{"compound": "C10H11ClN2OS", "space_group": "P-1", "method": "r2SCAN+rVV10", "field gradient Vzz (O) [×10²¹ V/m²]": -15.3, "field gradient's asymmetry (O)": 0.12, "quadrupole coupling size (O) [MHz]": 9.45, "highest NQR line (O) [MHz]": 2.83, "field gradient Vzz (S) [×10²¹ V/m²]": 20.5, "field gradient's asymmetry (S)": 0.77}
{"compound": "SrMgIrGe2", "space_group": "I-4m2", "method": "DFT (r2SCAN)", "field gradient Vzz (Sr) [×10²¹ V/m²]": -1.52, "field gradient's asymmetry (Sr)": 0.00, "quadrupole coupling size (Sr) [MHz]": 11.2, "highest NQR line (Sr) [MHz]": 1.86, "field gradient Vzz (Mg) [×10²¹ V/m²]": 0.53, "field gradient's asymmetry (Mg)": 0.00}
{"compound": "CoGe", "space_group": "P6/mmm", "method": "DFT (r2SCAN)", "field gradient Vzz (Co) [×10²¹ V/m²]": -4.07, "field gradient's asymmetry (Co)": 0.84, "quadrupole coupling size (Co) [MHz]": 41.3, "highest NQR line (Co) [MHz]": 8.19}
{"compound": "Ti4ZnGaN2", "space_group": "P-6m2", "method": "DFT (r2SCAN)", "field gradient Vzz (Zn) [×10²¹ V/m²]": -9.53, "field gradient's asymmetry (Zn)": 0.00, "quadrupole coupling size (Zn) [MHz]": 28.1, "highest NQR line (Zn) [MHz]": 8.44, "field gradient Vzz (Ga) [×10²¹ V/m²]": -14.9, "field gradient's asymmetry (Ga)": 0.00}
{"compound": "Sr2AlSn2", "space_group": "Ibam", "method": "DFT (r2SCAN)", "field gradient Vzz (Sr) [×10²¹ V/m²]": -1.59, "field gradient's asymmetry (Sr)": 0.77, "quadrupole coupling size (Sr) [MHz]": 11.7, "highest NQR line (Sr) [MHz]": 1.85, "field gradient Vzz (Al) [×10²¹ V/m²]": 1.16, "field gradient's asymmetry (Al)": 0.26}
{"compound": "Ca2RhIrGe2", "space_group": "Ibam", "method": "DFT (r2SCAN)", "field gradient Vzz (Ge) [×10²¹ V/m²]": -2.25, "field gradient's asymmetry (Ge)": 0.09, "quadrupole coupling size (Ge) [MHz]": 10.7, "highest NQR line (Ge) [MHz]": 1.78}
{"compound": "Ba3Te2O9", "space_group": "P63/mmc", "method": "DFT (r2SCAN)", "field gradient Vzz (Te) [×10²¹ V/m²]": 8.46, "field gradient's asymmetry (Te)": 0.00}
{"compound": "Sc2Mg", "space_group": "P-3m1", "method": "DFT (r2SCAN)", "field gradient Vzz (Sc) [×10²¹ V/m²]": 0.64, "field gradient's asymmetry (Sc)": 0.00, "quadrupole coupling size (Sc) [MHz]": 3.42, "highest NQR line (Sc) [MHz]": 0.733, "field gradient Vzz (Mg) [×10²¹ V/m²]": -1.67, "field gradient's asymmetry (Mg)": 0.00}
{"compound": "YWFe6Co5", "space_group": "Imm2", "method": "DFT (r2SCAN)", "field gradient Vzz (Y) [×10²¹ V/m²]": -1.81, "field gradient's asymmetry (Y)": 0.17, "field gradient Vzz (W) [×10²¹ V/m²]": -14.1, "field gradient's asymmetry (W)": 0.18}
{"compound": "WNi5Ir4", "space_group": "P-1", "method": "DFT (r2SCAN)", "field gradient Vzz (W) [×10²¹ V/m²]": 15.5, "field gradient's asymmetry (W)": 0.60}
{"compound": "La2FeCoSi2", "space_group": "P-4m2", "method": "DFT (r2SCAN)", "field gradient Vzz (La) [×10²¹ V/m²]": 2.95, "field gradient's asymmetry (La)": 0.48, "quadrupole coupling size (La) [MHz]": 14.7, "highest NQR line (La) [MHz]": 3.08, "field gradient Vzz (Fe) [×10²¹ V/m²]": -2.68, "field gradient's asymmetry (Fe)": 0.00}
{"compound": "CaSn2Bi", "space_group": "P4/mmm", "method": "r2SCAN+rVV10", "field gradient Vzz (Ca) [×10²¹ V/m²]": 0.59, "field gradient's asymmetry (Ca)": 0.00, "quadrupole coupling size (Ca) [MHz]": 0.583, "highest NQR line (Ca) [MHz]": 0.125, "field gradient Vzz (Sn) [×10²¹ V/m²]": 12.5, "field gradient's asymmetry (Sn)": 0.51}